Formula, System, Functional, Remark, Shortest Al-Al distance in the cluster [Å], Shortest distance to a surface O atom [Å], Cluster net charge from Bader analysis [e], Hirshfeld net spin population N↑ − N↓ of the cluster [μ_B], Adhesion energy relative to the free cluster frozen in its supported geometry (positive = bound) [eV]
a 2-atom Al cluster on α-cristobalite SiO2(101) with 2.4 OSiMe3 and 2.4 OH per nm², lowest heaped or upright form, r2SCAN+rVV10, may include a change of the surface itself; an atom lies within the surface, 2.73, 2.10, 0.31, 1.5, 0.66